Calculated properties

ZrO2 on Al2O3 (both amorphous), Al atom (bonded to 4 O at 1.74 to 1.83 Å; 2.9 Å from the defect's centre; 1.7 Å into the amorphous Al2O3 from the interface) at an O vacancy (charge +2; 0.9 Å into the amorphous Al2O3 from the interface) in a stack by r²SCAN ΔSCF on HSE06 geometries (remark: atoms' shifts narrowly missed their lab check; one small model of the interface; includes a wider rearrangement of the stack; atoms move off their sites; the frozen core made Al's shifts 12% off in test molecules) -> core-level shift (CLS) of Al 2p from its mean binding energy inside the pristine (defect-free) amorphous Al2O3 0.55 eV